First-principles data

## reaction Ru(dmbd)* → Ru(CH3C(CH)C(CH2)CH3)* + H* on Ru(10-15), dmbd: 2,3-dimethylbutadiene
rev-vdW-DF2 results
remark: this method puts whole depositions too far uphill
reaction energy (each species adsorbed separately): -0.12 eV

## surface reaction CH3F(a) → CH3(a) + F(a) on the N termination of ε-TaN(10-11)
r2SCAN+rVV10//rev-vdW-DF2 results
remark: not checked against measurements
reaction energy (each species adsorbed separately): -3.15 eV

## clean Si(001)-(2×1) apart from the reaction site, reaction SiH2Cl* → SiHCl* + H* (decomposition of an adsorbed fragment; the group's H moves to a surface Si atom that is bonded to its site, and its Si atom bonds to a surface Si atom that is bonded to its site) at neighbouring atoms of two dimers in one row (Si-SiH2Cl and Si-Cl), 2.36 nm² cell
rev-vdW-DF2//r2SCAN+rVV10 results
remark: not checked against measurements; a bare dimer is flat rather than buckled in some state; a structure isn't fully relaxed; its electronic state is in doubt
reaction energy (to the product, at the best site found): -0.75 eV

## Al(CH3)3I(ads) → Al(CH3)2I(ads) + CH3(ads) on Al3Ti(110) with Al termination
r2SCAN+rVV10//rev-vdW-DF2 results
remark: this method puts whole depositions too far uphill; an adsorbate has partly split
reaction energy (each species adsorbed separately): -0.38 eV

## amorphous Al2O3 surface bearing 7.2 OH groups per nm², reaction Mo(NMe2)4 → Mo(NMe2)3* + NMe2* (with one of the surface's OH pulled off it and onto the Mo in the product's settled form, so that the unit has no bond to the surface; Mo(NMe2)4 = tetrakis(dimethylamido)molybdenum), 1.11 nm² cell
HSE06-D3(BJ)//r2SCAN+rVV10 results
remark: not checked against measurements; a product has no bond to the surface, and might desorb; one patch of a glass that a learned potential made; other bonds change too; the slab has a lower form
reaction energy (from the separated reactants to the adsorbed products, with the surface annealed): -0.77 eV

## reaction CH3CH(CH3)OH(a) → CH3CH(CH3)O(a) + H(a) on Al-terminated γ-TiAl(110)
r2SCAN+rVV10//rev-vdW-DF2 results
remark: not checked against measurements; the slab's lower magnetic state isn't used
reaction energy (each species adsorbed separately): -1.24 eV

## BBB* → B2* + B* on the Si-terminated tetragonal MoSi2(112) surface
rev-vdW-DF2 results
remark: not checked against measurements; the surface itself rearranges; an adsorbed atom has sunk below the surface
reaction energy (each species adsorbed separately): 0.25 eV

## the reaction chain-C6* → 2 CCC* on Al-terminated θ-CuAl2(001), chain-C6: a chain of bare carbon atoms
r2SCAN+rVV10//rev-vdW-DF2 results
remark: not checked against measurements; the surface itself rearranges
reaction energy (each species adsorbed separately): 0.42 eV

## reaction Rh(EtCp)(CO)* → Rh(CO)* + (EtCp)* on Rh(111)
rev-vdW-DF2 results
remark: this method puts whole depositions too far uphill
reaction energy (each species adsorbed separately): -0.03 eV

## clean tetragonal SrTiO3(001) with TiO2 as the outermost layer, etch step COF2(g) → COF (on 1 O and 1 Ti) + F (on 1 Ti) (COF2 breaking its C-F bond), 1.21 nm² cell
RPBE//r2SCAN+rVV10 results
remark: not checked against measurements
reaction energy (from the separated reactants to the product): -2.01 eV

## bare W(110), reaction Hf(MeCp)2Me(OMe) → Hf(MeCp)2(OMe)* + Me* (Hf(MeCp)2Me(OMe) = methoxo(methyl)bis(methylcyclopentadienyl)hafnium) at a full inhibitor layer of 3-hexyne (bound by hexyne → C6H9* + ½ H2; 3.4 per nm²), 1.48 nm² cell
r2SCAN+rVV10 results
remark: not checked against measurements; a product has no bond to the surface, and might desorb
reaction energy (from the separated reactants to the adsorbed products): 0.57 eV

## amorphous Si3N4 with surface densities of 4.3 NH2 and 4.3 NH per nm², reaction [C4H7O2]* + HfCl4 → Cl* + [C4H7O2]HfCl3 at a full inhibitor layer of butanoic acid (bound by nPrCOOH + NH2* → C4H7O2* + NH3; 4.3 per nm²), less one molecule per cell,, 1.16 nm² cell
HSE06-D3(BJ)//r2SCAN+rVV10 results
remark: not checked against measurements; its edge-sharing tetrahedra may be unusually reactive; one patch of a glass that a learned potential made; the slab has a lower form
reaction energy (from the separated reactants to the adsorbed products): -0.91 eV
reaction energy (from the separated reactants to the separated products): 0.30 eV

## bare Cu(111) surface, reaction Hf(NMe2)4 → C8H23HfN4* + H* (by C-H scission; Hf(NMe2)4 = tetrakis(dimethylamido)hafnium) at a full inhibitor layer of 1,3-dimethylimidazol-2-ylidene (bound by IMe → C5H7N2* + ½ H2; 3.4 per nm²), less one molecule per cell,, 1.48 nm² cell
rev-vdW-DF2//r2SCAN+rVV10 results
remark: not checked against measurements; a product has no bond to the surface, and might desorb; the inhibitors move aside, over an unknown barrier
reaction energy (from the separated reactants to the adsorbed products): 0.61 eV

## amorphous HfO2 surface bearing 6.7 OH groups per nm², reaction O-H* + Hf(NMe2)4 → O-Hf(NMe2)3* + HNMe2 (Hf(NMe2)4 = tetrakis(dimethylamido)hafnium) at a full inhibitor layer of (diethylamino)trimethylsilane (bound by SiMe3(NEt2) + H* → SiC3H9* + C4H11N; 2.5 per nm²), less one molecule per cell,, 1.19 nm² cell
r2SCAN+rVV10 results
remark: not checked against measurements; includes a rearrangement of the surface; one patch of a glass that a learned potential made
reaction energy (from the separated reactants to the separated products): -1.46 eV

## bare Mo(110) surface, reaction MoO2Cl2 → MoOCl2* + O* at a full inhibitor layer of butanal (bound by butanal → C4H7O* + ½ H2; 5.9 per nm²), 1.54 nm² cell
rev-vdW-DF2//r2SCAN+rVV10 results
remark: not checked against measurements
reaction energy (from the separated reactants to the adsorbed products): -1.13 eV

## the reaction CH3N(CH2)CH2CH(CH3)O* → CH3CH(O)CH2N(CH2)CH2* + H* on Ni-terminated δ-Ni2Si(100) (axes b < a < c)
rev-vdW-DF2 results
remark: not checked against measurements
reaction energy (each species adsorbed separately): 0.16 eV

## the reaction hfac* + H2O2* → Hhfac* + OOH* on Ir(111), Hhfac: hexafluoroacetylacetone (enol), hfac: hexafluoroacetylacetonate
RPBE//rev-vdW-DF2 results
remark: not checked against measurements
reaction energy (each species adsorbed separately): -0.07 eV

## reaction Ru(dmbd)(CO)2* → Ru(dmbd)(CO)* + CO* on Ru/Si-terminated CsCl-type RuSi(110), dmbd: 2,3-dimethylbutadiene
r2SCAN+rVV10//rev-vdW-DF2 results
remark: this method puts whole depositions too far uphill
reaction energy (each species adsorbed separately): -0.56 eV

## amorphous Zr2Al2O7, reaction Zr-O + HF → Zr-F + H-O of one molecule with one Zr-O bond, lowest found in a search over such bonds
PBE0-D3(BJ) on r2SCAN+rVV10 geometries results
remark: the same calculation in r2SCAN+rVV10 missed its lab check on reaction energies; a learned potential made the glass; the search is unsure in glasses with a metal
reaction energy (from the free gas and the empty glass, negative if favourable): -1.31 eV

## CH3C(N)NCH(CH)CH2* dissociation into CH3C(N)N* and CH2CHCH* on the Al/Co-terminated CoAl(110) surface
rev-vdW-DF2 results
remark: not checked against measurements
reaction energy (each species adsorbed separately): -0.43 eV

## ZrO2 (amorphous), reaction Zr-O + H2O → Zr-OH + H-O of one molecule with one Zr-O bond, at one 2.01 Å bond picked for a low transition state, with the attacked Zr bonded to 7 O, and the leaving O to 2 Zr at an angle of 150° to the bond
PBE0-D3(BJ) on r2SCAN+rVV10 geometries results
remark: the same calculation in r2SCAN+rVV10 missed its lab check on reaction energies; a learned potential made the glass; other bonds change too; the search is unsure in glasses with a metal; the molecule falls apart with next to no barrier; the attacked bond doesn't fully break
reaction energy (from the free gas and the empty glass, negative if favourable): -0.56 eV

## elementary step SiI4* → SiI3* + I* on the Si-terminated (210) surface of TiSi (cell with b < c < a)
r2SCAN+rVV10//rev-vdW-DF2 results
remark: not checked against measurements; an adsorbate has partly split
reaction energy (each species adsorbed separately): -0.29 eV

## elementary step MoO2Br* → MoOBr* + O* on β-Mo2N(001) (Mo/N termination)
rev-vdW-DF2 results
remark: this method puts whole depositions too far uphill
reaction energy (each species adsorbed separately): 0.24 eV

## the reaction SiBrCl* → SiCl* + Br* on Si-terminated Mo3Si(110)
rev-vdW-DF2 results
remark: not checked against measurements
reaction energy (each species adsorbed separately): -0.07 eV

## hydrogenated amorphous SiC with 42 atomic percent hydrogen (simulated as Si40C44H60), reaction Si-CH3 + HF → Si-F + CH4 of one molecule with one Si-CH3 bond, mean over 3 typical bonds
r2SCAN on r2SCAN+rVV10 geometries results
remark: the same calculation in r2SCAN+rVV10 missed its lab check on reaction energies; the glass is a bond-switching model
reaction energy (from the free gas and the empty glass, with the by-product removed to the gas, negative if favourable): -1.86 eV

## model of the native oxide film on cobalt, wurtzite CoO(0001) with bridging OH at a surface density of 5.7 nm⁻², reaction [C6H6N]* + Hf(NMe2)4 → NMe2* + [C6H6N]Hf(NMe2)3 (Hf(NMe2)4 = tetrakis(dimethylamido)hafnium) at a full inhibitor layer of aniline (bound by aniline + OH* → C6H6N* + H2O; 3.6 per nm²), less one molecule per cell,, 1.40 nm² cell
rev-vdW-DF2//r2SCAN+rVV10 results
remark: not checked against measurements; this method nearly closes the oxide's gap
reaction energy (from the separated reactants to the separated products): 0.23 eV

## 4H-SiC(11-20) with all other sites capped by H, reaction N2(g) → N2* (addition to dangling bonds; one N atom bonds to each site) at two top atoms that surface each other across a trough (bare Si and bare C), 1.07 nm² cell
rev-vdW-DF2//r2SCAN+rVV10 results
remark: not checked against measurements
reaction energy (from the separated reactants to the product): -0.57 eV

## amorphous TiO2 surface bearing 4.1 OH groups per nm², reaction O-H* + Hf(MeCp)2Me2 → O-Hf(MeCp)Me2* + MeCpH (Hf(MeCp)2Me2 = dimethylbis(methylcyclopentadienyl)hafnium), 1.46 nm² cell
HSE06-D3(BJ)//r2SCAN+rVV10 results
remark: not checked against measurements; one patch of a glass that a learned potential made
reaction energy (from the separated reactants to the separated products): -0.73 eV

## amorphous SiO2 surface bearing 4.1 OH groups per nm², reaction O-H* + Si(OH)(OtBu)3 → O-Si(OtBu)3* + H2O (Si(OH)(OtBu)3 = tris(tert-butoxy)(hydroxy)silane), 1.45 nm² cell
r2SCAN+rVV10 results
remark: not checked against measurements; one patch of a glass that a learned potential made; the slab has a lower form
reaction energy (from the separated reactants to the adsorbed products): -1.22 eV
reaction energy (from the separated reactants to the separated products): -1.06 eV
desorption energy of the gaseous product: 0.15 eV

## bare Pt(111), reaction [C6H7N]* + Ru(tmm)(CO)3 → [C6H7N]Ru(tmm)(CO)2* + CO (Ru(tmm)(CO)3 = tricarbonyl(trimethylenemethane)ruthenium) at a full inhibitor layer of aniline (bound by aniline → aniline*; 1.8 per nm²), 1.67 nm² cell
rev-vdW-DF2//r2SCAN+rVV10 results
remark: not checked against measurements
reaction energy (from the separated reactants to the adsorbed products): -1.44 eV

## AlH(CH3)2Br* → AlH(CH3)2* + Br* on the Al-terminated Al3Ta(110) surface
RPBE//rev-vdW-DF2 results
remark: this method puts whole depositions too far uphill
reaction energy (each species adsorbed separately): -0.11 eV

## reaction Al(EtCp)* → Al* + (EtCp)* on Al-terminated RuAl(100)
optB88-vdW//rev-vdW-DF2 results
remark: this method puts whole depositions too far uphill
reaction energy (each species adsorbed separately): -0.35 eV